Calculated properties

Within r²SCAN, tetragonal LiAgAlGaS4 (I-4) is found to have a max. Γ phonon freq. (computed cell) of 449.2 cm-1 and an energy relative to the composition-weighted average of LiAgAl2S4 and LiAgGa2S4 in their I-42m forms of 0.918 meV per atom.

Within LDA, hexagonal TaGe2 (tantalum digermanide) (P6422) (fixed TaSi2 cell) (remark: doubtful) is found to have a density of electronic states g(E) within roughly 0.2 eV on either side of the Fermi level of 0.348 states/eV per atom.

LaSc2Ga2N5 (R-3m) was studied in HSE, where its calculated E_g^dir equals 1.602 eV.

Within r²SCAN, monoclinic Zn2Si2PSb3 (C2) is found to have an atomic volume of 25.0 A^3/atom.

hexagonal LaRh2Zn3 (P6/mmm) (uniaxial strain ∥ [1-100]: -1%) was studied in HISS, where its calculated energy band gap equals 0.00 eV.

Pd2AuZn3 (P4/mmm) (at 2.5 GPa) was studied in LAK, where its atomic volume equals 15.3 A^3/atom.

Within rev-vdW-DF2, rhombohedral Ca2PtB (R3m) (remark: doubtful: it includes the strain energy of another functional's geometry) is found to have a formation enthalpy of -0.43 eV/atom.

monoclinic GeSi3C6 (Cm) was studied in PET-OMAD-S (machine-learned potential), where its lowest zone-center optical phonon frequency (negative if imaginary) equals 89.25 cm-1.